compound & symmetry & functional & result \\
\hline
rock salt gadolinium phosphide (100) & - & learned potential, on a structure that it relaxed and DFT didn't & MLIP adsorption energy E_ads of H at the MLIP-relaxed geometry 0.35 eV; ΔE_ads of CH₃ (ML potential for both geometry optimisation and energy) 1.15 eV; MLP-predicted E_ad of H minus that of CH₃ on the MLP-relaxed structure -0.80 eV \\
trigonal AlCsSiO₄ & P31c, No. 159 & r2SCAN & enthalpy of formation -3.02 eV per atom \\